DFT results

Task: estimate the rev-vdW-DF2 result for the band of the antisymmetric C-H stretch of CH3 bonded to C (mixed with the antisymmetric C-H stretch of CH2 bonded to C and Zn; the lower in wavenumber of 2 such; 3 modes per cell) at the reacting site after the step ZnEt2 → ZnEt* + Et* on Ru(0001), with a quarter layer of O in hcp hollows (2×2) (1.0 nm² cell) (remark: the product may have lower forms).
Answer: average length of the bonds undergoing the stretching vibration 1.104 angstrom

Q: What does r2SCAN+rVV10 give for the band of the antisymmetric Ga-N stretch of N bonded to three Ga and Mo (mixed with the Ga-N stretch of N bonded to three Ga and Mo; the 2nd highest in wavenumber of 3 such; one mode per cell) at the reacting site after the step MoO2Cl2 → MoO2Cl* + Cl* on bare (10-10) facet of GaN (1.0 nm² surface cell) (remark: the product may have lower forms)?
A: The average length of the bonds undergoing the stretching vibration is 2.023 angstrom, the longitudinal interatomic force constant (Cartesian IFC) of the bond is 3.7 eV/Å² and the relative contribution of the named vibration to the band is 68 %.

Q: What does rev-vdW-DF2 give for the band of the symmetric Ru-C stretch of CH bonded to two C and Ru (one mode per cell) at the reacting site after the step RuCp2 → C10H9Ru* + H* (RuCp2 dissociates at a C-H bond of a ring) on Ir(111) with fcc-site O at one-quarter-monolayer coverage in a (2×2) arrangement (1.0 nm² surface cell) (remark: the product may have lower forms)?
A: The average length of the bonds undergoing the stretching vibration is 2.222 angstrom.

Q: What does r2SCAN+rVV10 give for the band of the antisymmetric N-C stretch of CH3 bonded to N (the higher in wavenumber of 2 such; 2 modes per cell) at the reacting site after the step O-H* + HfCp(NMe2)3 → O-Hf(NMe2)3* + CpH on low-cristobalite SiO2(101) (single-silanol coverage: 4.9 nm⁻²) (1.6 nm² surface cell) (remark: the product may have lower forms)?
A: The average length of the bonds undergoing the stretching vibration is 1.450 angstrom and the longitudinal interatomic force constant (Cartesian IFC) of the bond is 20.4 eV/Å².

Q: What does rev-vdW-DF2 give for the band of the Hf-O stretch of O bonded to two Al and Hf (mixed with the Al-O stretch of O bonded to two Al and Hf; one mode per cell) at the reacting site after the step O-HfCl3* + H2O → O-HfCl2(OH)* + HCl (earlier: HfCl4 binds at O-H and loses Cl as HCl) on hydroxylated (0001) surface of α-Al2O3 at a bridging OH coverage of 15.3 nm⁻² (1.4 nm² surface cell) (remark: the product may have lower forms)?
A: The average length of the bonds undergoing the stretching vibration is 1.989 angstrom.

Task: estimate the DFT (PBEsol) result for the band of the Si-H stretch of SiH3 bonded to Si (one mode per cell) at the reacting site after the step Si2H6(g) → Si2H5* + H* (at two neighbouring top atoms (bare Si and bare Si)) on otherwise H-covered Si(111) (1.2 nm² cell) (remark: the product may have lower forms).
Answer: average length of the bonds undergoing the stretching vibration 1.499 angstrom

Task: estimate the r2SCAN+rVV10 result for the band of the Si-H stretch of SiH3 bonded to O (the highest in wavenumber of 3 such; one mode per cell) at the reacting site after the step O-H* + SiH3(NiPr2) → O-SiH3* + HNiPr2 on amorphous InGaZnO4 with 6.9 OH per nm² (1.2 nm² cell) (remark: one small patch, and a learned potential made the glass; the product may have lower forms).
Answer: average length of the bonds undergoing the stretching vibration 1.480 angstrom and longitudinal interatomic force constant (Cartesian IFC) of the bond 16.8 eV/Å²

Q: What does rev-vdW-DF2 give for the band of the C-O stretch of O bonded to C and W (mixed with the umbrella of CH3 bonded to C; the lower in wavenumber of 2 such; 2 modes per cell) at the reacting site after the step Ru(dmbd)(CO)3 → Ru(dmbd)(CO)2* + CO* (dmbd = 2,3-dimethylbutadiene) on W(110) (clean) (1.1 nm² surface cell) (remark: the product may have lower forms)?
A: The average length of the bonds undergoing the stretching vibration is 1.271 angstrom.